Calculated properties

| Compound | Space group | Theory | Calculated least direct gap [eV] | Calculated band gap with spin-orbit coupling [eV] | Density [g/cm³] | Energy above competing phases [meV/atom] |
|---|---|---|---|---|---|---|
| Ba2AsCl | R-3m | HSEsol | 1.68 | 1.62 | 4.50 | -19 |